Task: estimate the GGA-PBEsol result for Ba2Zn3In4Sn [P-4m2, #115].
Answer: density of electronic states g(E) within roughly 0.4 eV on either side of the Fermi level 0.370 states/eV per atom

Task: estimate the HSE06 result for the (10-11) Y3Pd3Ag2 surface [P6_3/mcm, #193] (11.0 Å thick film) (remark: doubtful: it includes the strain energy of another functional's geometry).
Answer: E_surf 1.2 J m⁻²

Task: estimate the PBEsol+DMFT result for Cd substituting for Ge in MnGaGe [P4/nmm] (1 in 8).
Answer: largest long-lived d-shell local moment in the paramagnetic state 2.047 μ_B and largest unscreened (instantaneous) d-shell local moment 2.652 μ_B

Q: What does HSE06 give for the (11-20) Pb2Cd2SnSe5 surface [R-3m, #166] (4.2 Å thick film)?
A: The calculated direct band gap is 2.134 eV.

Q: What does HSE06 give for the neutral gallium vacancy (site 5 of 6) in Ga2PSb [P1, #1] (pure-element reservoirs, 24-atom supercell) (remark: doubtful: it includes the strain energy of another functional's geometry)?
A: The defect formation energy is 3.2 eV.

Task: estimate the r²SCAN result for the (110) surface of Ta4Mn [I4/m] (5.1 Å film).
Answer: workfunction 4.3 eV

Task: estimate the LDA result for the (101) surface of MoRu3Al2 [P4/mmm] (8.5 Å film) (remark: doubtful: it includes the strain energy of another functional's geometry).
Answer: E_surf 3.2 J m⁻²

In the lab, TiO2 (anatase, I41/amd) shows an electron mass of 1 m_e (approximate).
Task: estimate the HSE06 result for rutile titanium dioxide [P4_2/mnm, #136] (remark: doubtful).
Answer: effective mass of electrons 0.85 m_0

Task: estimate the WC result for a (001) film of AgBS2 (about 9 Å thick (on the ordered crystal's own axes)).
Answer: calculated Eg 1.7 eV

Q: What does r2SCAN+SOC give for Ti3Ir2Pt [P4/mmm, #123] (remark: doubtful: it includes the strain energy of another functional's geometry)?
A: The enthalpy of formation is -0.9 eV/atom.

Task: estimate the HSE06 result for the (10-10) surface of CaIr2RhAl4 [R-3m] (4.9 Å film).
Answer: workfunction 3.7 eV

Measurements on NiSi (Pnma) find a formation enthalpy of -20.5 kcal/mol (298 K, listed as formation energy).
Task: estimate the GGA-PBEsol result for ε-FeSi-type nickel monosilicide.
Answer: enthalpy of formation -0.5 eV/atom